DFT (r2SCAN) run on SrMgP3O2N5 in P2_1/c finished: electron effective mass along a direction 2° from the reciprocal axis c* = 1.1 m0, electron effective mass perpendicular to that direction = 0.59 m0
DFT (r2SCAN) run on Pu2Cl2F3 in C2/m finished: effective electron mass at 4° to the c direction = 11 m0
r2SCAN+rVV10 run on K3NdSm2S6 in C2/m finished: electron effective mass along b = 0.50 m0, electron effective mass along the a axis = 0.50 m0, effective electron mass along c* = 0.72 m0
DFT (r2SCAN) run on RbNaSnF6 in Pbcn finished: electron effective mass along b = 0.68 m0, electron effective mass along the a axis = 0.70 m0, electron mass parallel to the c-axis = 0.70 m0
DFT (r2SCAN) run on Bi16O25 in I-42m finished: effective mass of conduction electrons within the a–b plane = 8.2 m0, electron mass parallel to the c-axis = 11 m0
r2SCAN+U+rVV10 run on Fe2SbBr8 in C2/m finished: electron effective mass along the a axis = 3.8 m0, electron effective mass along b = 4.2 m0, effective electron mass along c* = 28 m0
r2SCAN+rVV10 run on Rb3Y3NpTe8 in R-3m finished: effective mass of conduction electrons within the a–b plane = 2.4 m0
DFT (r2SCAN) run on Cd2PdPuO6 in C2/m finished: electron effective mass along b = 3.0 m0, electron mass parallel to the c-axis = 3.9 m0, effective mass of electrons normal to the (100) plane = 22 m0
r2SCAN+rVV10 run on BaGdAuTe3 in Cmcm finished: electron effective mass along the a axis = 0.30 m0, electron effective mass along b = 1.1 m0, electron mass parallel to the c-axis = 4.3 m0
r2SCAN+rVV10 run on C12H12BrNO5 in P2_1 finished: electron effective mass along the a axis = 2.4 m0, electron effective mass along b = 12 m0
r2SCAN+rVV10 run on Tl2NpCl4F2 in C2/m finished: electron effective mass along b = 4.8 m0
r2SCAN+rVV10 run on Cs2CaCd2Se4 in C2/m finished: electron effective mass along b = 0.23 m0, electron effective mass in a direction tilted 2 degrees from the a axis = 0.25 m0, electron effective mass along a direction 2° from the reciprocal axis c* = 0.33 m0
r2SCAN+rVV10 run on C9H10N2O5 in P-1 finished: effective mass of electrons at an angle of 16° to the crystallographic b axis = 1.6 m0, me* (17° from a*) = 6.6 m0, electron effective mass along a direction 2° from the reciprocal axis c* = 28 m0
DFT (r2SCAN) run on KBiTeO6 in P312 finished: effective mass of conduction electrons within the a–b plane = 0.48 m0, electron mass parallel to the c-axis = 1.3 m0
DFT (r2SCAN) run on CsSr(N3)3 in C2/c finished: me* at 7° from [10−1] = 1.1 m0, electron effective mass along b = 2.5 m0, me* at 6° from [101] = 4.4 m0
DFT (r2SCAN) run on CuPtO2 in Pmna finished: electron effective mass along b = 1.1 m0, electron effective mass along the a axis = 1.5 m0, electron mass parallel to the c-axis = 2.2 m0
r2SCAN+rVV10 run on RuBrCl6 in C2/c finished: electron effective mass along b = 49 m0
DFT (r2SCAN) run on Ba3ZnTiWO9 in P6_3mc finished: effective mass of conduction electrons within the a–b plane = 2.1 m0, electron mass parallel to the c-axis = 1.3 m0
DFT (r2SCAN) run on TlSr3RhO6 in R-3c finished: effective mass of conduction electrons within the a–b plane = 0.62 m0, electron mass parallel to the c-axis = 0.55 m0
DFT (r2SCAN) run on Sr2BiTaO6 in C2/m finished: effective electron mass along c* = 0.43 m0, electron effective mass along b = 0.46 m0, electron effective mass along the a axis = 1.0 m0
r2SCAN+rVV10 run on CsRbKH3 in P2_1/m finished: me* at 22° from [10−1] = 0.51 m0, electron effective mass along [101] = 0.63 m0, electron effective mass along b = 0.64 m0
DFT (r2SCAN) run on LiBa4Pu3O12 in C2/m finished: me* at 8° from [10−1] = 7.4 m0, me* at 2° from [101] = 15 m0, electron effective mass along b = 24 m0
r2SCAN+rVV10 run on Cu2MgBr4 in I-42m finished: effective mass of conduction electrons within the a–b plane = 0.28 m0, electron mass parallel to the c-axis = 0.29 m0
r2SCAN+U run on PbFeGe3O7(OH)2·H2O in P21/m finished: me* at 9° from [101] = 0.48 m0, me* at 3° from [10−1] = 0.69 m0, electron effective mass along b = 3.4 m0